MgMnTe2 (R3m), (01-18) surface; r2SCAN+rVV10; surface energy σ: 0.5 J/m2
Sc5Pb3 (P6_3/mcm), (10-10) surface; r2SCAN+rVV10; work function: 4.6 eV
Ag7CuCr8Zr8S32 (Fmm2); DFT (r2SCAN); shear modulus μ: 28 GPa; Young modulus: 74 GPa
inverse trirutile Cr2WO6 (P42/mnm); the spin-polarised Bethe-Salpeter equation (on G0W0's levels from HSE06); Edd (lowest exciton, BSE): 1.70 eV